{"compound": "KScBi₂O₆", "space_group": "No. 146", "system": "R3 order with 50% unlike pairs", "method": "HSE06 hybrid DFT", "volume per atom [Å^3/atom]": 14.7}
{"compound": "ordered SrTe₀.₇₅S₀.₂₅", "space_group": "No. 221", "method": "SCAN", "heat of formation [eV per atom]": -2.02}
{"compound": "Sc2CoGaGe", "space_group": "C2/m", "method": "HSE06 hybrid DFT", "calculated Eg [eV]": 0.00}
{"compound": "Zn₃PbHg₂S₆", "space_group": "No. 1", "system": "on the lattice of Zn3CdHg2S6", "method": "HSE06 hybrid DFT", "average nearest-neighbour interatomic distance [Å]": 2.376, "average Pb-site bond length (4 nearest neighbors) [Å]": 2.786}
{"compound": "CoPtNi2Al4", "space_group": "P4mm", "method": "HSE03", "net magnetization [μB/atom]": 0.17}
{"compound": "Ag₃ClI₂", "space_group": "No. 44", "method": "SCAN+rVV10", "calculated Eg [eV]": 1.51}
{"compound": "Cs₃RhH₆", "space_group": "No. 225", "method": "PET-MAD-S 1.6 (machine-learned potential)", "bulk modulus K [GPa]": 24}
{"compound": "W2Mo2Se3Te5", "space_group": "P3m1", "system": "-4.5% biaxial strain in the (0001) plane, other dimensions held", "method": "rSCAN", "calculated Eg [eV]": 0.50}
{"compound": "HgIn₄As₄Se", "space_group": "No. 160", "system": "+1.5% shear strain between [0001] and [1-100]", "method": "DFT (PBEsol)", "energy relative to the unstrained structure [meV/atom]": 0.406, "shear stress [GPa]": 0.307}
{"compound": "ordered K₀.₅Li₀.₅Sn₂Br₅", "space_group": "No. 97", "system": "on the lattice of KLiSn4I10", "method": "r2SCAN meta-GGA", "calculated direct gap Eg,dir [eV]": 2.924}
{"compound": "MnZr3O8", "space_group": "R-3m", "method": "PBEsol+DMFT", "maximum long-time d-shell magnetic moment in the paramagnetic phase [μB]": 3.079, "highest instantaneous on-site magnetic moment of the d electrons [μB]": 3.268}
{"compound": "ZrPdGe", "space_group": "No. 62", "method": "HSE06 hybrid DFT", "volume per atom [Å^3/atom]": 17.0}
{"compound": "LaY5Sc2O12", "space_group": "P1", "system": "at 6 GPa", "method": "PET-MAD-S 1.6+D3(BJ) (machine-learned potential)", "volume per atom [Å^3/atom]": 13.8}
{"compound": "MgAl₂O₄ (magnesium aluminate)", "space_group": "No. 160", "system": "-3.6% uniaxial strain along [11-20]", "method": "HSEsol", "calculated Eg [eV]": 6.67}
{"compound": "Mn₃B₄", "space_group": "No. 71", "system": "at 8 GPa", "method": "v2-sregTM", "net magnetization [μB/atom]": 0.84}
{"compound": "Sr₄CrFeO₆", "space_group": "No. 12", "system": "+1.6% uniaxial strain along [001]", "method": "r2SCAN meta-GGA", "lattice constant a [Å]": 5.252, "b lattice parameter [Å]": 12.92, "cell parameter along the c axis [Å]": 5.348, "ρ_calc [g/cm³]": 5.097, "average nearest-neighbour interatomic distance [Å]": 2.163, "minimum first-shell coordination distance d_min of Sr [Å]": 2.501}